First-principles data

We ran r²SCAN on V_Si near the interface of a pseudomorphic Ge film on Si(001) (3.4 Å into Si from interface 1, 4-fold Si-coordinated site) (remark: one site in one model; one charge is only metastable; a nearby site is lower; a lower state of another sort isn't counted; the defect moves or rebonds away from this site; the same calculation in HSE06 missed its lab check) and found that its thermodynamic transition level ε(0/-1) relative to the Ge valence band maximum is -0.34 eV and its thermodynamic transition level ε(-1/-2) relative to the Ge valence band maximum is -0.31 eV.

We ran HSE06 on interstitial H near the Ge(110)/GeO₂ interface (2.4 Å deep in the Ge from interface 2, bonds to 2 Ge at charge +1 vs. 1 Ge at charge -1) (remark: one site in one model; a metastable level; this method missed its lab check) and found that its thermodynamic transition level ε(0/-1) relative to the Ge valence band maximum is 0.11 eV, its Ec − E(0/-1), Ge is 0.55 eV, its (0/-1) charge transition level above the VBM of amorphous GeO₂ is 3.52 eV and its energy from the 0/-1 transition level up to the amorphous GeO₂ CBM is 1.67 eV.

When an O vacancy decorated with 2 H atoms in the interfacial region of Al₂O₃ on Ge(001) (0.4 Å into the amorphous Al₂O₃ from interface 1, the upper (001) face of germanium against Al₂O₃) is calculated with HSE06 (remark: one site in one model; one charge is only metastable; this method missed its lab check), the thermodynamic transition level ε(-1/-2) relative to the Ge valence band maximum is 0.84 eV.

We ran HSE06 on a Ge vacancy near the interface of HfO2 on Ge(001) (1.8 Å into the Ge from interface 1, the upper (001) face of Ge against HfO2, at a site bonded to 4 Ge) (remark: one site in one model; one charge is only metastable; the defect moves or rebonds away from this site; includes a wider rearrangement of the stack; this method missed its lab check) and found that its thermodynamic transition level ε(+4/+3) relative to the Ge valence band maximum is -0.04 eV, its Ec − E(+4/+3), Ge is 0.70 eV, its (+4/+3) charge transition level above the VBM of amorphous HfO₂ is 1.83 eV and its energy from the +4/+3 transition level up to the amorphous HfO₂ CBM is 3.72 eV.

When an O vacancy near the interface of SiO2 on Ge(001) (2.8 Å into the amorphous SiO2 from interface 2, at a site bonded to 2 Si) is calculated with HISS (remark: one site in one model; one charge is only metastable; not converged with the cell's size; the same calculation in HSE06 missed its lab check), the thermodynamic transition level ε(+2/+1) relative to the Ge valence band maximum is -0.17 eV and the thermodynamic transition level ε(+2/0) relative to the Ge valence band maximum is -0.91 eV.